Simulation summary

the CoAl(110)/w-AlN(0001)/CoAl(110) heterostructure under short-circuit boundary conditions (8 cation planes thick, CsCl-type CoAl strained to fit the film, abrupt single-domain model, polarized from bottom to top, with one N vacancy in the outermost layer at the top interface, one per 42 Å², neutral cell) was studied in r²SCAN+rVV10 (remark: not checked against measurements), where its minimum vacancy–nitrogen separation after structural relaxation equals 2.99 Å, its minimum vacancy–cobalt separation after structural relaxation equals 2.94 Å and its minimum vacancy–aluminum separation after structural relaxation equals 1.67 Å.